Calculated properties

[PBEsol] PtPd, (101) surface slab, about 14 Å thick ({111} on the underlying cubic axes), with Ru for the outermost Pt: net magnetization = 0.1 μB/atom
[PBE] B2 CoFe [Pm-3m], (110) surface, 10.0 Å film: net magnetization = 2.3 μB/atom